* amorphous Si3N4 terminated with 4.3 F and 4.3 NH per nm², O atom (bonded to N of the surface) of reacted O3 (split into O (on N) and O2 (on Si)), 0.86 nm⁻² coverage: r²SCAN ΔSCF on r²SCAN+rVV10 geometries (remark: not checked against measurements; one small patch, and a learned potential made the glass; the surface is metastable, as it has a lower form; other products may be lower; less sure, as electrons probably drifted into a level that the hole pulls down) BE(O 1s) − BE(O 1s, O bonded to O in O3 gas) -4.10 eV, final-state contribution to the O 1s core-level shift relative to O bonded to O in gas-phase O3 -2.51 eV
* m-HfO2(001)/a-SiO2 heterostructure, O atom (bonded to 2 Si at 1.63 Å with an angle of 135°; 4.0 Å from the defect's centre; 4.5 Å into the amorphous SiO2 from the other interface) at interstitial H (charge +1; 6.7 Å into the amorphous SiO2 from the interface) in a stack: PBEsol ΔSCF on HSE06 geometries (remark: atoms' shifts narrowly missed their lab check; one small model of the interface) ΔEB(O 1s) relative to the same atom in the defect-free system 0.75 eV, O 1s binding-energy shift excluding final-state screening, vs. the same atom with no defect 0.73 eV, final-state component of the O 1s CLS vs. the same atom in the defect-free cell 0.02 eV
* nitrided SiO2 on the polar faces of 4H-SiC, O atom (bonded to 2 Si at 1.60 to 1.69 Å with an angle of 115°; 2.3 Å from the defect's centre; 2.8 Å into the amorphous SiO2 from the interface at the Si face (0001) of 4H-SiC) at interstitial H (charge -1; 3.1 Å into the amorphous SiO2 from the interface at the Si face (0001) of 4H-SiC) in a stack: HSE06 ΔSCF (remark: atoms' shifts narrowly missed their lab check; one small model of the interface) O 1s core-level shift with respect to the mean binding energy in the interior of a-SiO2 without the defect -2.21 eV
* amorphous In-Ga-Zn-O (In:Ga:Zn = 3:2:1), O atom (of those within 4 Å) whose 1s level changes most at an O vacancy holding one H (charge -1; with two electrons trapped on metals): HSE06 ΔSCF on r²SCAN geometries (remark: not checked against measurements; a learned potential made the glass; without the cell's charged background, about 0.2 eV higher per unit of positive charge; most sites may ionize in a larger cell; some sites include a lasting rearrangement of the glass; most sites are probably less stable than at charge +1) avg. ΔBE(O 1s) (32 sites, vs. mean O BE of the defect-free film) -0.33 eV, XPS binding-energy shift of O 1s from the oxygen average in the defect-free film (lowest value among 32 sites) -1.07 eV, highest O 1s core-level shift among 32 sites, relative to the mean O 1s binding energy of the defect-free film 0.79 eV, ΔEB(O 1s) averaged over the 8 sites with a first coordination shell of 2 In and 1 Ga, measured from the mean O value in the film without defects -0.42 eV, ΔEB(O 1s) relative to the O average in the defect-free film (mean of the 3 sites coordinated to 2 In, 1 Ga and 1 Zn) 0.12 eV, mean shift in O 1s core-electron binding energy (ΔCEBE) across the 4 sites whose first coordination shell is 3 In, measured from the O average in the defect-free film -0.90 eV